Calculated properties

* Bi2Sc2Rb2Te (space group I4/mmm, #139), lattice fixed to that of Rb2Sc2Bi2Se: optPBE-vdW near-Fermi-level density of states (DOS, window half-width ≈ 0.2 eV) 0.238 states/eV per atom
* Co2AuCu2In (space group P3m1), at 4 GPa: r2SCAN-L net magnetic moment μ 0.38 μ_B/atom
* Ag2SrS2 (space group C2/c, #15): DFT-PBEsol (remark: doubtful: it relaxed to a cell whose proportions differ from the given one's by over 8%) electron band mass 0.24 m0
* C18H16Cl2N4Pd (space group P-1, #2), at p = 2 GPa: DD-r2SCANH calculated band gap 5.36 eV
* ZrN (space group P-62m, #189): DFT-r2SCAN near-Fermi-level density of states (DOS, window half-width ≈ 0.2 eV) 0.652 states/eV per atom, Hill shear modulus 64.19 GPa, Hill-averaged Young's modulus 175.4 GPa, stiffness matrix element C11 282.3 GPa, stiffness matrix element C12 232.3 GPa, stiffness matrix element C13 122.5 GPa [measured: ZrN (cubic rocksalt, Fm-3m): shear modulus 157 GPa; ZrN (fcc, Fm-3m): Young's modulus 510 GPa]
* Li2BaSi (space group P6_3/mmc, #194): DFT-r2SCAN near-Fermi-level density of states (DOS, window half-width ≈ 0.2 eV) 0.187 states/eV per atom
* TlBa2PCl2 (space group P-6m2, #187), ε_biax = +1.5% in the (0001) plane: MS2 cell volume per atom 35.4 Å³/atom
* ThK4O4 (space group C2/m, #12): DFT-PBEsol Hill shear modulus 16.87 GPa, Hill-averaged Young's modulus 42.70 GPa, VRH Poisson's ratio 0.266, longitudinal acoustic velocity (polycrystalline average) 3.611 km/s, transverse sound velocity vt of the polycrystalline aggregate 2.040 km/s